Relaxed structures from a DFT study of these cases:
- Si on As's site with added H near the interface of Al2O3 on As-terminated In0.5Ga0.5As(001)
- Si on As's site near the interface of Al2O3 on As-terminated In0.5Ga0.5As(001)

They can include metastable forms and reference structures, such as a clean host or a free molecule. Learned potentials proposed many of the starting structures, and made any amorphous part.

A periodic cell (Al58As55Ga24H5In24O81Si, charge -1, net moment 1 μB), relaxed in r2SCAN:
248
Lattice="11.849 0 0 0 11.7451 0 -0.5169 -0.4714 31.2563" pbc="T T T"
As 0.923 0.731 0.224
As 7.946 2.106 0.186
As 4.158 4.713 0.194
As 8.123 7.75 0.252
As 10.661 4.841 0.393
H 5.263 5.74 0.386
As 0.684 6.506 0.495
As 3.469 9.359 0.639
As 9.613 9.709 0.628
In 11.809 2.759 1.558
In 5.796 8.727 1.556
Ga 2.652 11.475 1.606
Ga 8.531 0.02 1.718
In 5.739 2.937 1.661
Ga 2.638 5.714 1.894
Ga 9.014 5.939 1.852
In 11.7 8.612 1.885
As 4.12 1.306 3.003
As 10.086 1.389 3.099
As 7.396 4.414 3.104
As 4.196 7.188 3.179
As 7.269 10.182 3.196
As 1.432 4.112 3.29
As 1.4 10.135 3.306
As 10.144 7.283 3.511
Ga 8.696 2.828 4.575
In 5.666 11.661 4.637
Ga 2.86 2.72 4.673
In 5.725 5.711 4.691
Ga 2.816 8.635 4.675
In 11.586 11.619 4.668
In 11.73 5.636 4.775
Ga 8.658 8.748 4.766
As 1.429 1.29 6.12
As 7.332 1.357 6.076
As 4.141 10.142 6.139
As 4.183 4.193 6.163
As 10.036 4.215 6.155
As 1.467 7.176 6.165
As 7.296 7.219 6.161
As 10.045 10.173 6.202
Ga 8.674 -0.098 7.607
In 11.685 2.765 7.61
Ga 2.808 5.691 7.606
Ga 8.682 5.733 7.603
In 11.673 8.643 7.618
Ga 2.768 11.577 7.617
In 5.778 2.762 7.655
In 5.724 8.686 7.655
As 4.152 1.285 9.091
As 10.068 1.313 9.072
As 1.425 4.257 9.069
As 7.342 4.277 9.102
As 4.143 7.156 9.08
As 10.054 7.179 9.078
As 1.419 10.114 9.091
As 7.341 10.168 9.086
Ga 2.801 2.793 10.532
Ga 8.73 2.797 10.538
Ga 2.773 8.609 10.545
In 5.756 -0.15 10.609
In 5.713 5.712 10.602
In 11.637 5.685 10.555
Ga 8.692 8.673 10.551
In 11.655 11.58 10.553
As 1.399 1.356 11.972
As 7.345 1.391 12.018
As 10.078 4.205 12.046
As 1.373 7.167 12.009
As 7.323 7.206 12.013
As 4.184 10.031 12
As 10.087 10.109 12.034
As 4.152 4.192 12.072
Ga 2.794 -0.168 13.308
Ga 8.739 -0.075 13.431
Ga 8.611 5.649 13.453
Ga 2.717 5.674 13.461
In -0.158 2.763 13.571
In 5.864 2.874 13.65
In -0.199 8.608 13.551
In 5.754 8.606 13.608
As 4.158 1.211 14.789
As 1.471 10.202 14.829
As 9.961 7.094 14.896
As 7.43 10.223 14.891
As 4.04 7.073 14.974
As 10.108 1.278 15.051
As 1.385 4.275 15.074
Si 7.381 4.384 15.085
Ga 2.865 2.663 16.294
Ga 2.846 8.786 16.308
In 5.661 -0.236 16.369
Ga 8.738 2.893 16.414
Ga 8.753 8.695 16.378
In 5.7 5.708 16.539
In 11.461 5.674 16.522
In -0.229 11.381 16.481
As 0.738 7.884 17.499
As 6.555 7.998 17.593
As 1.743 0.941 17.692
As 7.363 1.317 17.738
H 8.435 0.243 17.753
As 4.582 3.53 17.767
As 10.654 9.407 17.947
As 4.634 9.612 17.885
As 10.097 4.219 18.216
H 8.659 6.672 18.258
H 1.089 7.647 18.955
Al 3.031 3.972 19.434
Al 8.624 5.835 19.689
Al -0.091 3.653 19.847
O 1.427 4.656 19.759
O 9.585 11.428 19.792
O 6.827 5.913 19.854
O 0.071 1.859 20.023
Al 6.892 7.841 19.983
Al 1.676 1.002 20.151
Al 7.471 1.738 20.15
O 6.87 9.619 20.23
O 4.41 0.373 20.302
Al 10.412 1.009 20.448
O 9.155 2.28 20.493
O 3.822 5.16 20.587
O 8.662 7.54 20.579
Al 8.261 10.653 20.553
Al 5.536 10.826 20.57
Al 4.521 1.996 20.734
O 2.753 2.499 20.658
O 6.122 2.796 20.693
O 7.057 0.18 20.916
Al 5.465 5.758 20.91
Al 2.126 5.841 21.045
O 5.42 7.519 21.158
O 1.211 -0.209 21.286
O 8.807 4.95 21.417
O 2.604 7.522 21.418
O 11.206 3.79 21.58
O 0.376 6.368 21.602
Al 9.761 8.271 21.784
Al 9.358 3.333 21.944
O -0.357 8.872 21.893
Al 4.1 8.337 22.036
O 9.069 9.914 21.963
O 4.679 10.063 22.007
O 10.537 0.743 22.246
O 6.292 5.119 22.403
Al 1.045 7.825 22.409
Al 0.642 10.363 22.386
O 4.442 2.673 22.485
Al 6.217 3.316 22.46
O 2 4.767 22.507
O 7.828 2.526 22.617
Al 0.198 4.959 22.615
Al 2.741 3.208 22.728
Al 8.021 5.812 22.76
O 1.917 9.372 23.047
O 9.222 7.132 23.07
Al 9.783 11.024 23.112
Al 11.447 1.888 23.284
O 1.28 2.402 23.27
O 10.116 2.99 23.634
Al 4.798 10.995 23.57
O 5.915 0.767 23.746
O 4.065 7.725 23.74
O 11.382 10.721 23.814
O 8.493 -0.025 24.041
Al 7.512 1.467 24.005
O 3.557 0.538 24.116
O 1.207 7.292 24.112
O 8.374 4.808 24.249
O 6.143 3.207 24.31
O -0.386 5.145 24.299
Al 4.664 1.974 24.423
O 6.121 10 24.351
O 7.015 6.822 24.46
O 3.213 3.29 24.599
Al 2.558 8.57 24.575
Al 8.729 7.55 24.747
O 8.978 9.252 24.711
Al 5.297 7.155 24.85
O 3.751 9.982 24.842
Al 9.965 4.288 24.868
O -0.019 1.4 24.964
Al 6.694 4.815 24.994
Al 7.722 10.367 24.958
Al 1.538 2.384 25.184
O 5.014 5.454 25.268
Al 0.803 6.062 25.333
Al -0.137 -0.278 25.38
Al 3.015 -0.287 25.658
O 7.924 1.697 25.774
Al 3.554 4.591 25.811
O 1.345 10.742 25.923
O 2.458 5.902 25.959
O 9.579 6.775 26.026
Al 5.302 9.867 25.981
O 4.943 2.023 26.248
O 0.993 3.684 26.218
O 2.454 1.304 26.277
O 5.27 8.114 26.339
O 2.226 8.441 26.33
O 9.882 3.456 26.422
O 10.333 0.052 26.472
Al 9.537 1.676 26.583
O 7.059 10.276 26.594
Al 6.576 2.445 26.661
O 6.863 4.207 26.659
O 0.298 6.698 26.924
O 4.395 11.129 26.875
Al 10.581 7.519 27.25
O 11.135 9.228 27.25
Al 1.126 9.553 27.338
Al 3.505 2.03 27.526
O 3.464 3.847 27.463
Al 2.139 6.983 27.484
Al 1.12 3.659 27.963
Al 10.613 10.807 27.966
Al 5.194 7.641 28.07
Al 7.678 10.029 28.238
O 6.902 2.069 28.335
Al 9.696 3.728 28.265
Al 6.768 4.888 28.281
O 3.83 6.539 28.262
O 8.417 8.478 28.348
O 9.382 1.949 28.352
O 6.591 6.618 28.425
O 0.452 11.111 28.37
O 1.836 2.119 28.61
Al 4.747 11.234 28.639
O 11.358 4.111 28.66
O 8.467 4.93 28.739
O 1.685 5.295 28.709
O 1.769 8.454 28.667
O 9.037 11.13 28.683
O 4.7 9.182 28.803
O 4.461 1.351 28.892
O 10.349 6.771 28.865
Al 3.623 4.897 28.971
O 6.544 11.198 29
Al 7.986 0.837 29.141
Al 8.446 6.875 29.092
O 5.434 4.127 29.153
O 2.968 11.054 29.185
Al 1.534 0.456 29.34
Al -0.081 5.729 29.348
Al 5.696 2.386 29.631
Al 3.049 9.294 29.59
H 9.528 9.432 30.456

A periodic cell (Al58As55Ga24H5In24O81Si), relaxed in r2SCAN:
248
Lattice="11.849 0 0 0 11.7451 0 -0.5169 -0.4714 31.2563" pbc="T T T"
As 0.927 0.73 0.216
As 4.136 4.697 0.202
As 7.954 2.071 0.252
As 8.115 7.734 0.253
As 10.643 4.813 0.394
H 5.246 5.716 0.411
As 0.666 6.482 0.502
As 3.468 9.341 0.632
As 9.599 9.691 0.642
In 11.797 2.74 1.567
In 5.787 8.707 1.562
Ga 2.642 11.453 1.601
In 5.715 2.92 1.688
Ga 8.521 -0.009 1.754
Ga 8.999 5.92 1.848
Ga 2.62 5.695 1.906
In 11.685 8.591 1.887
As 4.098 1.283 3.006
As 10.081 1.37 3.113
As 7.382 4.401 3.103
As 4.18 7.174 3.182
As 7.249 10.156 3.212
As 1.413 4.095 3.298
As 1.388 10.117 3.296
As 10.128 7.261 3.507
Ga 8.682 2.816 4.573
In 5.645 11.646 4.641
Ga 2.844 2.7 4.674
In 5.711 5.695 4.688
Ga 2.797 8.624 4.67
In 11.581 11.597 4.669
In 11.711 5.622 4.777
Ga 8.647 8.724 4.765
As 1.418 1.268 6.12
As 7.312 1.348 6.069
As 4.109 10.136 6.138
As 4.168 4.177 6.156
As 10.013 4.207 6.156
As 1.446 7.168 6.157
As 7.286 7.197 6.155
As 10.033 10.154 6.195
Ga 8.657 -0.11 7.582
In 11.668 2.748 7.585
Ga 2.79 5.681 7.581
Ga 8.664 5.721 7.609
In 11.655 8.63 7.616
In 5.703 8.672 7.618
Ga 2.747 11.568 7.633
In 5.761 2.752 7.652
As 10.051 1.3 9.044
As 1.402 4.249 9.035
As 4.133 7.144 9.045
As 7.309 10.157 9.045
As 4.131 1.29 9.101
As 7.322 4.264 9.109
As 10.033 7.175 9.085
As 1.392 10.098 9.104
Ga 2.768 2.814 10.518
Ga 8.726 2.775 10.515
In 11.625 5.661 10.532
Ga 2.774 8.582 10.515
Ga 8.643 8.681 10.52
In 11.617 11.579 10.546
In 5.686 5.714 10.586
In 5.743 11.575 10.581
As 1.364 1.375 11.945
As 7.351 1.356 11.989
As 10.065 4.185 12.027
As 1.401 7.111 11.975
As 7.294 7.208 12
As 4.164 10.021 11.972
As 10.003 10.13 12.013
As 4.113 4.221 12.073
Ga 2.769 -0.157 13.242
Ga 8.589 5.635 13.406
In 11.622 8.583 13.37
Ga 8.699 -0.063 13.489
In 5.849 2.852 13.544
Ga 2.705 5.674 13.537
In -0.181 2.762 13.574
In 5.726 8.611 13.585
As 1.314 10.237 14.643
As 4.19 1.192 14.695
As 10.038 7.054 14.768
As 7.372 10.21 14.944
Si 7.314 4.367 14.994
As 3.986 7.182 15.04
As 10.101 1.317 15.127
As 1.396 4.173 15.156
Ga 8.917 8.716 16.18
Ga 2.658 8.943 16.185
Ga 2.914 2.47 16.32
In 5.574 -0.234 16.406
Ga 8.612 2.908 16.393
In 5.595 5.626 16.435
In 11.488 5.695 16.483
In -0.17 11.391 16.473
As 0.701 7.919 17.438
As 7.134 7.572 17.479
H 8.414 0.259 17.738
As 2.055 0.512 17.783
As 7.323 1.31 17.777
As 4.562 3.496 17.786
H 8.153 6.478 17.78
As 10.63 9.42 17.876
As 3.696 10.373 17.911
As 9.98 4.453 18.283
H 1.121 7.722 18.882
Al 3.012 4 19.435
O 9.652 -0.233 19.735
O 1.411 4.698 19.76
O 0.054 1.958 19.921
Al -0.149 3.759 19.868
O 6.867 5.935 19.891
Al 6.934 7.885 19.908
Al 8.635 5.741 19.968
Al 1.628 1.058 20.124
O 6.898 9.682 20.092
Al 7.501 1.763 20.193
O 4.576 0.419 20.345
O 8.768 7.521 20.439
Al 10.44 1.067 20.487
O 9.169 2.343 20.533
Al 8.356 10.679 20.472
O 2.752 2.511 20.595
O 3.825 5.199 20.567
Al 4.529 2.056 20.708
O 6.152 2.836 20.706
Al 5.681 10.912 20.711
Al 5.463 5.807 20.916
O 7.193 0.191 20.998
Al 2.13 5.872 21.046
O 5.432 7.587 21.06
O 1.19 -0.103 21.319
O 2.632 7.55 21.41
O 11.183 3.85 21.605
O 8.764 4.983 21.608
O 0.385 6.411 21.612
Al 9.858 8.266 21.68
O -0.294 8.923 21.856
O 9.122 9.89 21.865
Al 9.355 3.346 22.021
Al 4.128 8.374 22.016
O 4.756 10.085 22.036
O 10.543 0.758 22.27
O 6.245 5.174 22.431
Al 1.086 7.874 22.4
Al 0.671 10.422 22.393
O 4.424 2.721 22.463
Al 6.198 3.367 22.46
O 2.001 4.798 22.511
Al 0.196 5.004 22.638
O 7.815 2.589 22.657
Al 2.742 3.249 22.788
Al 7.948 5.926 22.925
O 9.32 7.179 23.007
O 1.962 9.416 23.037
Al 9.747 10.877 23.201
Al 11.437 1.875 23.335
O 1.269 2.451 23.317
Al 4.807 11.014 23.603
O 5.906 0.781 23.738
O 10.117 3.018 23.685
O 4.121 7.745 23.713
O 11.417 10.741 23.825
O 8.494 0.051 24.01
Al 7.492 1.507 24.016
O 3.552 0.548 24.131
O 1.245 7.324 24.098
O 7.111 7.098 24.222
O 6.123 3.177 24.311
O -0.391 5.188 24.325
Al 4.66 1.967 24.45
O 8.326 4.88 24.393
O 6.155 10.049 24.38
O 9.074 9.463 24.52
O 3.254 3.322 24.626
Al 8.829 7.741 24.633
Al 2.601 8.587 24.573
Al 5.416 7.21 24.78
Al 9.97 4.313 24.912
O 3.785 9.992 24.855
O -0.01 1.408 25.009
Al 7.742 10.476 24.967
Al 6.693 4.644 25.113
Al 1.539 2.399 25.223
O 5.136 5.507 25.273
Al 0.831 6.102 25.327
Al -0.122 -0.277 25.403
Al 3.036 -0.278 25.683
O 7.909 1.678 25.814
Al 3.626 4.64 25.821
O 2.492 5.916 25.94
O 1.372 10.751 25.93
O 9.587 6.985 25.968
Al 5.345 9.87 26.001
O 0.997 3.698 26.244
O 2.475 1.318 26.296
O 4.96 1.986 26.27
O 5.348 8.111 26.313
O 2.262 8.451 26.329
O 10.331 0.052 26.488
O 9.874 3.468 26.458
Al 9.539 1.68 26.61
O 7.138 10.27 26.603
Al 6.574 2.339 26.781
O 6.833 4.103 26.758
O 0.314 6.725 26.908
O 4.436 11.13 26.885
Al 10.602 7.563 27.254
O 11.164 9.263 27.267
Al 1.158 9.567 27.345
Al 3.519 2.05 27.55
O 3.531 3.87 27.457
Al 2.162 6.991 27.484
Al 1.123 3.671 27.983
Al 5.226 7.631 28.047
Al 10.646 10.835 27.999
O 3.856 6.537 28.248
Al 9.711 3.716 28.32
Al 7.715 10.025 28.268
O 9.397 1.939 28.381
O 6.918 2.032 28.444
Al 6.775 4.86 28.352
O 6.611 6.595 28.417
O 8.435 8.471 28.369
O 0.491 11.143 28.367
O 1.873 2.146 28.626
O -0.475 4.114 28.686
O 1.702 5.311 28.699
O 1.788 8.455 28.665
O 9.07 11.123 28.731
Al 4.77 11.229 28.654
O 8.483 4.925 28.762
O 10.363 6.766 28.843
O 4.721 9.169 28.781
O 4.475 1.349 28.909
Al 3.639 4.904 28.985
O 6.566 11.176 29.017
Al 8.461 6.867 29.102
Al 8.018 0.812 29.223
O 5.444 4.112 29.222
O 2.994 11.048 29.188
Al 1.57 0.47 29.356
Al -0.066 5.741 29.356
Al 3.076 9.284 29.588
Al 5.686 2.369 29.719
H 9.515 9.426 30.472

A periodic cell (Al58As55Ga24H5In24O81Si, charge -1, net moment 1 μB), relaxed in r2SCAN:
248
Lattice="11.849 0 0 0 11.7451 0 -0.5169 -0.4714 31.2563" pbc="T T T"
As 4.034 4.733 0.138
As 0.962 0.665 0.251
As 8.161 7.659 0.279
As 8.42 1.811 0.403
As 10.637 4.713 0.406
H 5.242 5.617 0.395
As 0.636 6.41 0.506
As 3.533 9.333 0.62
As 9.691 9.574 0.66
In 5.958 2.709 1.323
In 11.79 2.652 1.601
In 5.849 8.669 1.554
Ga 2.732 11.446 1.618
Ga 8.73 11.596 1.824
Ga 2.628 5.688 1.883
Ga 9.02 5.818 1.878
In 11.756 8.518 1.906
As 4.246 1.295 2.916
As 7.389 4.25 3.016
As 4.229 7.135 3.17
As 7.328 10.089 3.231
As 10.205 1.267 3.254
As 1.46 4.051 3.277
As 1.464 10.065 3.296
As 10.172 7.189 3.509
Ga 2.949 2.667 4.603
Ga 8.728 2.757 4.564
In 5.778 5.603 4.609
In 5.703 11.617 4.593
Ga 2.868 8.581 4.669
In 11.765 5.561 4.774
Ga 8.697 8.651 4.772
In 11.713 11.514 4.759
As 1.543 1.246 6.125
As 7.358 1.294 6.072
As 4.228 4.142 6.135
As 7.325 7.111 6.133
As 4.18 10.109 6.128
As 10.054 4.159 6.157
As 1.498 7.123 6.152
As 10.085 10.081 6.215
In -0.119 2.697 7.555
In 5.809 2.711 7.634
Ga 2.844 5.637 7.565
Ga 8.712 5.675 7.604
In 5.76 8.614 7.584
In 11.71 8.57 7.625
Ga 2.833 11.536 7.638
Ga 8.708 11.584 7.575
As 10.104 1.262 9.033
As 1.45 4.206 9.025
As 4.179 7.109 9.037
As 7.353 10.104 9.036
As 4.193 1.262 9.119
As 7.364 4.222 9.108
As 10.075 7.129 9.096
As 1.447 10.064 9.096
Ga 8.772 2.737 10.503
Ga 2.81 2.782 10.518
In 11.672 5.614 10.523
Ga 2.82 8.549 10.505
Ga 8.687 8.644 10.517
In 11.663 11.54 10.534
In 5.728 5.678 10.576
In 5.799 11.532 10.575
As 1.397 1.345 11.945
As 7.394 1.323 11.987
As 10.101 4.154 12.027
As 1.438 7.079 11.968
As 7.328 7.178 12
As 4.202 9.994 11.971
As 10.041 10.104 12.014
As 4.147 4.199 12.076
Ga 2.803 -0.185 13.239
Ga 8.623 5.607 13.402
In -0.192 8.55 13.362
Ga 8.737 -0.089 13.489
In 5.883 2.822 13.534
Ga 2.734 5.651 13.536
In -0.153 2.731 13.572
In 5.759 8.585 13.58
As 1.343 10.209 14.641
As 4.213 1.175 14.696
As 10.063 7.036 14.769
As 7.399 10.191 14.945
Si 7.337 4.347 14.988
As 4.01 7.167 15.04
As 10.124 1.299 15.136
As 1.413 4.153 15.157
Ga 8.94 8.697 16.183
Ga 2.681 8.923 16.192
Ga 2.932 2.455 16.317
Ga 8.625 2.893 16.394
In 5.617 5.61 16.428
In 5.592 11.491 16.402
In 11.501 5.675 16.489
In -0.147 11.367 16.465
As 0.721 7.9 17.445
As 7.143 7.567 17.479
H 8.41 0.258 17.76
As 2.061 0.496 17.779
As 7.318 1.309 17.779
As 4.559 3.507 17.788
H 8.16 6.478 17.807
As 10.653 9.405 17.88
As 3.712 10.363 17.918
As 9.962 4.465 18.295
H 1.141 7.705 18.89
Al 2.988 4.012 19.421
O 9.633 -0.228 19.743
O 1.386 4.71 19.754
O 0.025 1.965 19.91
Al -0.171 3.767 19.872
O 6.846 5.948 19.896
Al 6.911 7.898 19.908
Al 8.614 5.757 19.983
Al 1.601 1.065 20.11
O 6.874 9.694 20.091
Al 7.467 1.773 20.196
O 4.552 0.434 20.354
O 8.742 7.54 20.446
Al 10.412 1.081 20.491
O 9.133 2.354 20.543
O 2.727 2.512 20.531
Al 8.329 10.695 20.479
O 3.796 5.218 20.553
Al 4.492 2.073 20.707
O 6.123 2.844 20.712
Al 5.653 10.923 20.712
Al 5.435 5.821 20.913
O 7.165 0.202 21.002
Al 2.103 5.89 21.034
O 5.403 7.603 21.052
O 1.151 -0.083 21.316
O 2.603 7.57 21.398
O 11.158 3.854 21.61
O 8.736 5.001 21.627
O 0.354 6.429 21.593
Al 9.822 8.289 21.692
O -0.331 8.941 21.847
O 9.085 9.914 21.88
Al 9.315 3.356 22.032
Al 4.101 8.389 22.013
O 4.727 10.101 22.038
O 10.513 0.786 22.274
O 4.376 2.762 22.448
O 6.207 5.189 22.428
Al 1.054 7.896 22.381
Al 0.624 10.444 22.393
Al 6.157 3.382 22.465
O 1.973 4.834 22.511
Al 0.162 5.03 22.63
O 7.777 2.609 22.679
Al 2.725 3.306 22.845
Al 7.905 5.943 22.944
O 9.287 7.203 23.017
O 1.923 9.439 23.026
Al 9.694 10.907 23.224
Al 11.409 1.91 23.328
O 1.242 2.498 23.323
Al 4.769 11.04 23.606
O 10.08 3.041 23.691
O 4.086 7.757 23.708
O 5.862 0.809 23.752
O 11.37 10.755 23.827
O 8.458 0.106 24.041
O 3.516 0.579 24.139
Al 7.432 1.554 24.064
O 1.21 7.343 24.074
O 7.07 7.141 24.196
O 6.083 3.188 24.314
O 11.408 5.218 24.309
O 8.277 4.9 24.419
O 6.118 10.087 24.386
Al 4.631 1.985 24.499
O 9.021 9.507 24.52
O 3.236 3.357 24.646
Al 8.775 7.784 24.631
Al 2.561 8.607 24.565
Al 5.383 7.219 24.775
O 3.742 10.015 24.846
Al 9.933 4.331 24.92
O -0.036 1.422 24.99
Al 7.696 10.523 24.99
Al 1.487 2.423 25.227
Al 6.662 4.62 25.162
O 5.121 5.518 25.298
Al 0.791 6.126 25.305
Al -0.167 -0.253 25.404
Al 2.993 -0.254 25.683
Al 3.591 4.678 25.845
O 7.814 1.674 25.891
O 2.452 5.951 25.913
O 1.33 10.785 25.93
O 9.515 7.032 25.975
Al 5.301 9.89 26.002
O 0.936 3.736 26.221
O 2.434 1.351 26.287
O 4.924 2.035 26.315
O 5.311 8.131 26.295
O 2.21 8.486 26.317
O 10.288 0.089 26.484
O 9.82 3.48 26.459
Al 9.468 1.698 26.635
O 7.086 10.286 26.616
O 6.805 4.089 26.805
Al 6.518 2.332 26.935
O 0.261 6.771 26.86
O 4.397 11.165 26.869
Al 10.561 7.593 27.243
O 11.117 9.295 27.254
Al 1.112 9.603 27.347
O 3.422 3.91 27.47
Al 2.101 7.025 27.471
Al 3.437 2.092 27.561
Al 1.083 3.721 27.965
Al 5.188 7.659 28.031
Al 10.593 10.861 27.996
O 3.802 6.586 28.205
Al 9.662 3.738 28.342
Al 7.659 10.06 28.288
O 9.321 1.972 28.387
Al 6.728 4.894 28.378
O 6.571 6.629 28.409
O 8.377 8.507 28.402
O 0.436 11.175 28.362
O 6.838 2.105 28.637
O 1.792 2.172 28.614
Al 4.718 11.27 28.644
O 11.329 4.147 28.671
O 1.626 5.391 28.657
O 1.74 8.488 28.658
O 4.686 9.204 28.746
O 9.021 11.148 28.714
O 8.441 4.959 28.775
O 10.331 6.799 28.833
O 4.394 1.381 28.89
Al 3.57 4.985 28.999
O 6.508 11.226 29.022
Al 8.424 6.896 29.113
O 5.343 4.197 29.185
O 2.944 11.062 29.165
Al 7.985 0.829 29.306
Al 1.521 0.489 29.364
Al -0.114 5.767 29.367
Al 3.047 9.301 29.577
Al 5.475 2.476 29.807
H 9.558 9.378 30.487

A periodic cell (Al58As55Ga24H5In24O81Si, charge -2), relaxed in r2SCAN:
248
Lattice="11.849 0 0 0 11.7451 0 -0.5169 -0.4714 31.2563" pbc="T T T"
As 0.932 0.725 0.22
As 7.94 2.081 0.175
As 4.155 4.713 0.194
As 8.133 7.752 0.246
As 10.68 4.85 0.397
H 5.263 5.74 0.366
As 0.703 6.518 0.493
As 3.477 9.35 0.626
As 9.626 9.711 0.618
In -0.021 2.761 1.558
In 5.806 8.729 1.555
Ga 2.668 11.471 1.597
Ga 8.541 0.022 1.718
In 5.752 2.943 1.66
Ga 2.655 5.722 1.902
Ga 9.03 5.947 1.852
In 11.717 8.625 1.882
As 4.14 1.306 2.999
As 10.104 1.393 3.096
As 7.417 4.419 3.098
As 4.217 7.195 3.186
As 7.286 10.183 3.196
As 1.451 4.118 3.293
As 1.424 10.141 3.307
As 10.168 7.289 3.506
Ga 8.721 2.838 4.581
In 5.693 11.673 4.646
Ga 2.888 2.727 4.675
In 5.757 5.72 4.697
Ga 2.843 8.649 4.687
In 11.617 11.633 4.673
In 11.757 5.651 4.786
Ga 8.689 8.756 4.769
As 1.464 1.3 6.124
As 7.36 1.371 6.083
As 4.216 4.198 6.163
As 10.064 4.227 6.162
As 1.496 7.189 6.175
As 7.336 7.224 6.161
As 4.171 10.155 6.151
As 10.079 10.181 6.202
Ga 8.713 -0.085 7.611
In -0.123 2.782 7.618
Ga 2.847 5.703 7.614
Ga 8.72 5.748 7.627
In 11.71 8.664 7.642
Ga 2.804 11.597 7.641
In 5.81 2.777 7.676
In 5.769 8.694 7.657
As 4.184 1.309 9.118
As 10.116 1.321 9.069
As 1.465 4.274 9.074
As 7.377 4.293 9.121
As 4.198 7.16 9.076
As 10.095 7.199 9.101
As 1.46 10.134 9.113
As 7.381 10.181 9.081
Ga 8.781 2.803 10.542
Ga 2.846 8.625 10.549
In 5.794 -0.152 10.618
In -0.146 -0.13 10.59
Ga 2.83 2.826 10.574
In -0.152 5.711 10.581
In 5.748 5.724 10.642
Ga 8.735 8.709 10.575
As 1.447 1.384 12.018
As 7.407 1.374 12
As 10.13 4.213 12.037
As 1.482 7.168 12.004
As 7.352 7.248 12.025
As 4.23 10.044 12.022
As 4.183 4.22 12.125
As 10.134 10.139 12.061
Ga 2.854 -0.151 13.361
Ga 8.661 5.675 13.424
Ga 8.777 -0.051 13.487
In -0.048 8.665 13.507
In -0.118 2.806 13.62
In 5.889 2.8 13.628
Ga 2.793 5.734 13.577
In 5.79 8.629 13.668
As 10.12 7.11 14.767
As 4.224 1.191 14.854
As 1.48 10.282 14.873
As 7.441 10.268 14.948
Si 7.356 4.404 14.98
As 10.146 1.333 15.107
As 1.449 4.276 15.15
As 4.029 7.23 15.111
Ga 8.988 8.775 16.173
Ga 8.666 2.94 16.338
Ga 2.851 2.556 16.412
In 5.678 5.682 16.461
In 11.541 5.769 16.516
Ga 2.847 9.024 16.538
In 5.595 11.408 16.546
In -0.077 -0.176 16.609
As 7.324 7.502 17.492
As 0.746 7.984 17.543
H 8.452 0.316 17.734
As 7.351 1.361 17.7
H 8.417 6.434 17.726
As 2.104 0.676 17.78
As 4.599 3.55 17.794
As 10.67 9.5 17.885
As 4.682 9.514 18.1
As 10.034 4.436 18.265
H 1.018 7.709 19.01
Al 3.001 3.966 19.426
O 9.558 -0.283 19.811
O 1.405 4.68 19.757
Al -0.145 3.731 19.861
Al 8.651 5.715 19.917
O 6.872 5.861 19.857
Al 6.91 7.818 19.87
O -0.001 1.942 19.957
Al 1.6 1.053 20.1
Al 7.423 1.734 20.105
O 6.886 9.563 20.147
O 4.329 0.392 20.426
Al 10.368 1.076 20.409
Al 5.397 10.757 20.379
O 9.088 2.331 20.486
O 8.759 7.467 20.471
Al 8.21 10.653 20.498
O 3.807 5.157 20.587
O 2.708 2.554 20.722
O 6.104 2.802 20.712
O 6.986 0.156 20.802
Al 4.485 2.016 20.754
Al 5.468 5.717 20.883
Al 2.117 5.843 21.042
O 5.438 7.479 21.084
O 1.081 -0.123 21.278
O 2.591 7.526 21.399
O 11.178 3.791 21.616
O 8.771 4.923 21.56
O 0.354 6.37 21.601
Al 9.751 8.267 21.74
O 11.472 8.874 21.849
O 9.035 9.909 21.926
Al 9.326 3.286 22.006
Al 4.125 8.304 21.971
O 4.675 10.015 21.953
O 10.459 0.849 22.224
Al 0.606 10.379 22.338
O 6.253 5.102 22.414
Al 1.029 7.842 22.375
O 4.429 2.682 22.51
Al 6.198 3.296 22.475
O 1.987 4.786 22.519
Al 0.186 4.969 22.628
O 7.805 2.498 22.658
Al 2.712 3.205 22.673
Al 7.938 5.824 22.86
O 9.165 7.155 23.045
O 1.87 9.396 23.023
Al 9.747 11.099 23.005
Al 11.426 1.928 23.28
O 1.254 2.433 23.273
Al 4.786 10.977 23.494
O 5.887 0.746 23.747
O 10.094 3.014 23.689
O 4.055 7.707 23.693
O 11.318 10.748 23.742
O 8.468 -0.054 24.019
Al 7.479 1.433 24.023
O 3.526 0.518 24.081
O 1.195 7.307 24.083
O 6.118 3.179 24.333
O 8.33 4.803 24.319
O -0.403 5.165 24.31
O 6.106 9.975 24.311
Al 4.625 1.954 24.407
O 6.998 6.824 24.408
Al 2.545 8.576 24.529
O 3.191 3.271 24.604
Al 8.721 7.534 24.748
Al 5.278 7.141 24.812
O 8.965 9.217 24.798
O 3.737 9.967 24.799
O -0.033 1.385 24.941
Al 9.946 4.324 24.912
Al 7.705 10.335 24.931
Al 6.654 4.758 25.035
Al 1.525 2.369 25.171
Al -0.176 -0.296 25.323
O 4.999 5.446 25.274
Al 0.79 6.093 25.309
Al 2.988 -0.309 25.617
O 7.904 1.663 25.784
Al 3.529 4.572 25.8
O 2.433 5.884 25.942
Al 5.278 9.853 25.935
O 1.306 10.716 25.872
O 9.583 6.71 26.001
O 4.918 1.979 26.243
O 0.967 3.644 26.225
O 2.43 1.272 26.263
O 5.259 8.096 26.308
O 2.221 8.429 26.297
O 9.855 3.449 26.446
O 10.32 0.042 26.451
Al 9.523 1.664 26.578
O 7.022 10.273 26.566
Al 6.546 2.4 26.667
O 6.822 4.163 26.69
O 0.288 6.699 26.908
O 4.359 11.092 26.851
Al 10.559 7.496 27.235
O 11.116 9.204 27.232
Al 1.109 9.535 27.302
Al 3.484 2.002 27.507
O 3.456 3.825 27.452
Al 2.126 6.974 27.459
Al 10.6 10.789 27.934
Al 1.093 3.628 27.962
Al 5.175 7.618 28.038
O 3.81 6.516 28.241
Al 7.661 10.001 28.197
O 6.881 2.032 28.34
Al 9.673 3.7 28.28
Al 6.742 4.858 28.304
O 8.402 8.443 28.303
O 0.44 11.089 28.348
O 9.365 1.919 28.354
O 6.567 6.592 28.421
O 1.823 2.094 28.603
O 1.756 8.438 28.639
Al 4.73 11.2 28.61
O 11.337 4.083 28.672
O 1.665 5.264 28.704
O 9.021 11.096 28.655
O 8.444 4.905 28.754
O 4.683 9.153 28.782
O 4.441 1.319 28.877
O 10.334 6.743 28.851
Al 3.594 4.875 28.958
O 6.529 11.161 28.982
Al 7.97 0.798 29.132
Al 8.43 6.854 29.083
O 5.41 4.093 29.166
O 2.953 11.027 29.17
Al 1.522 0.429 29.322
Al -0.098 5.703 29.353
Al 5.671 2.348 29.629
Al 3.034 9.269 29.57
H 9.539 9.43 30.443
